Simulation summary

formula, space group, system, theory, remark, ionization energy [eV]
(100) tetragonal FrK2NbO4 surface, I-42m, 6.5 Å thick layer, HISS, -, 6.5
Sn5SSe4, I4/mmm, "(100) surface, 8.4 Å film", hybrid DFT (HSE06), -, 4.9
hexagonal platinum ditelluride (PtTe2), P6_3mc, "2D sheet, 1L", SG4, -, 4.6
(10-10) hexagonal Al3PAs2 surface, P6_3mc, 6.9 Å thick layer, vdW-DF-cx, -, 5.5
CsRb2LaF6, C2/m, "(010) surface, 7.0 Å film", DFT-PBEsol, -, 6.5
(100) orthorhombic In4PAs3 surface, Pmn2_1, 6.4 Å thick layer, PBEsol+D3, -, 5.0
Ti2Pt3S5Se5, Cm, "sheet, 2 layers", DFT (r2SCAN), doubtful, 6.0
Ge6SnSe8, -, "neutral antisite Sn on the Se sublattice (SnSe) (next to 2 Ge and 1 Sn) in a sheet, 30-atom simulation cell", HISS, -, 5.3